Computed values

Task: estimate the r2SCAN result for a neutral Au_i center in ZrAuGe2 in #12 (32-site supercell).
Answer: largest displacement of a host atom 0.412 Å

Q: What does PBEsol give for a neutral V_O center (site 1 of 3) in calcium metaniobate (CaNb2O6) in #12 (36-site supercell)?
A: The largest displacement of a host atom is 0.317 Å.

Task: estimate the r2SCAN result for a neutral Nb_i center in NbMoN in #156 (27-site supercell).
Answer: largest displacement of a host atom 1.920 Å

Q: What does r2SCAN give for a neutral N_i center in La3PSe2 in #164 (24-site supercell)?
A: The largest displacement of a host atom is 0.307 Å.

Q: What does r2SCAN give for a neutral B_i center in Sc2Co3Al in #166 (24-site supercell)?
A: The largest displacement of a host atom is 0.630 Å.

Task: estimate the r2SCAN result for a neutral Ta_i center in Ta2AlC in #160 (28-site supercell) (remark: doubtful: the cell, or its vacuum, may be too small for this result).
Answer: largest displacement of a host atom 1.684 Å

Task: estimate the PBEsol result for a neutral Si interstitial in NpSi2 in C2/c (24-atom cell).
Answer: largest displacement of a host atom 0.460 Å

Task: estimate the r2SCAN result for a neutral Co_i center in CoHfF6 in #225 (32-site supercell).
Answer: largest displacement of a host atom 0.179 Å

Task: estimate the r2SCAN result for a neutral C_i center in LaRh3Ga2 in #191 (36-site supercell).
Answer: largest displacement of a host atom 0.467 Å

Task: estimate the r2SCAN result for a neutral C_i center in Y5Ge3 in #69 (32-site supercell).
Answer: largest displacement of a host atom 0.456 Å

Q: What does r2SCAN give for a neutral O interstitial in La2Pd4InGe3 in P-4m2 (30-atom cell)?
A: The largest displacement of a host atom is 0.187 Å.

Q: What does r2SCAN give for a neutral N_i center in Nb3Mo3CoAl in #146 (32-site supercell)?
A: The largest displacement of a host atom is 0.347 Å.